DFT results

Within r2SCAN+rVV10, Fm-3m TaC(100) on P6<sub>3</sub>/mmc MoTe<sub>2</sub>(0001) is found to have a shortest film–substrate distance of 3.07 Å and an interface dipole Δ of -0.572 eV.
Within r2SCAN+rVV10 with HSE06 band edges, P6/mmm YbSi<sub>2</sub>(10-11) on P-4m2 Ga<sub>2</sub>AsP(100) [zincblende (110)] (remark: this method failed a lab check: a barrier's change between two metals on one substrate) is found to have an n-type SBH of 1.39 eV and a p-type SBH of 0.372 eV.
Within r2SCAN+rVV10 with HSE06 band edges, Im-3m Nb(110) on R3c LiNbO<sub>3</sub>(11-20) (remark: this method failed a lab check: a barrier's change between two metals on one substrate) is found to have an n-type SBH of 0.911 eV and a p-type SBH of 4.12 eV.
Within r2SCAN+rVV10, P-3m1 MgBe2N2(10-11) on I-42m Cu2CdGeTe4(103) is found to have a work of separation W<sub>sep</sub> of 0.452 J m-2, a shortest film–substrate distance of 1.98 Å and an interface dipole Δ of -0.719 eV.
Within r2SCAN+rVV10, P2/c InNbO<sub>4</sub>(010) on R-3c GaF<sub>3</sub>(01-12) is found to have a work of separation W<sub>sep</sub> of 1.20 J m-2, a shortest film–substrate distance of 1.93 Å and an interface dipole Δ of -2.68 eV.
Pmmn CuTe(001) on Fm-3m Al(100) was studied in r2SCAN+rVV10, where its work of separation W<sub>sep</sub> equals 0.378 J m-2, its shortest film–substrate distance equals 2.90 Å and its junction contact potential equals 0.398 eV.
Within r2SCAN+rVV10 with HSE06 band edges, the Fm-3m HoN(100)/P4/nmm LaOF(100) heterojunction (remark: 4f levels left out) is found to have a valence band offset (HoN relative to LaOF) of 2.90 eV and a conduction band offset (HoN relative to LaOF) of -2.66 eV.
Ru(0001) on LaScO3(001) (orthorhombic perovskite structure) was studied in r2SCAN+rVV10 (remark: this method failed a lab check: a work of adhesion's change between two substrates), where its work of separation W<sub>sep</sub> equals 1.74 J m-2, its adhesion work (no more than twice the surface energy of the metal) equals 1.74 J m-2 and its contact angle θ equals 118 deg.
Within r2SCAN+rVV10, P4<sub>2</sub>/mnm GeO<sub>2</sub>(110) on Ibam Ba<sub>2</sub>ZnSb<sub>2</sub>(110) is found to have a work of separation W<sub>sep</sub> of 0.996 J m-2, a shortest film–substrate distance of 2.52 Å and an interface dipole Δ of 3.58 eV.
P-3m1 SrMg<sub>2</sub>As<sub>2</sub>(10-11) on Fm-3m BaO(100), lattice match 2 was studied in r2SCAN+rVV10, where its work of separation W<sub>sep</sub> equals 0.666 J m-2, its shortest film–substrate distance equals 1.97 Å and its interface dipole Δ equals 1.84 eV.
R-3m KLaO<sub>2</sub>(0001) on P-3m1 MgBr<sub>2</sub>(0001) was studied in r2SCAN+rVV10, where its work of separation W<sub>sep</sub> equals 0.159 J m-2, its shortest film–substrate distance equals 3.56 Å and its interface dipole Δ equals -0.190 eV.
the P3<sub>1</sub>21 AlPO<sub>4</sub>(0001)/R-3 ZnPtF<sub>6</sub>(01-12) heterojunction, lattice match 2 was studied in r2SCAN+rVV10 with HSE06 band edges, where its valence band offset (AlPO<sub>4</sub> relative to ZnPtF<sub>6</sub>) equals 1.63 eV and its conduction band offset (AlPO<sub>4</sub> relative to ZnPtF<sub>6</sub>) equals 5.21 eV.
Within r2SCAN+rVV10, P4<sub>2</sub>/nmc Zn<sub>3</sub>P<sub>2</sub>(100) on I-42d CuInSe<sub>2</sub>(110) is found to have a work of separation W<sub>sep</sub> of 1.27 J m-2, a shortest film–substrate distance of 2.27 Å and an interface dipole Δ of -0.0460 eV.
Within r2SCAN+rVV10, Ga(010)/lithium niobate-type LiNbO<sub>3</sub>(11−20) (remark: this method failed a lab check: a work of adhesion's change between two substrates) is found to have a work of separation W<sub>sep</sub> of 0.770 J m-2, an adhesion work (no more than twice the surface energy of the metal) of 0.774 J m-2 and a contact angle θ of 114 deg.
the Fm-3m TmN(100)/I-42d AgInTe<sub>2</sub>(001) heterojunction was studied in r2SCAN+rVV10 with HSE06 band edges (remark: 4f levels left out), where its valence band offset (TmN relative to AgInTe<sub>2</sub>) equals -0.119 eV and its conduction band offset (TmN relative to AgInTe<sub>2</sub>) equals 0.0192 eV.
Within r2SCAN+rVV10 with HSE06 band edges, the P-3m1 SnS<sub>2</sub>(0001)/Fm-3m SrO(100) heterojunction is found to have a valence band offset (SnS<sub>2</sub> relative to SrO) of -1.25 eV and a conduction band offset (SnS<sub>2</sub> relative to SrO) of -3.75 eV.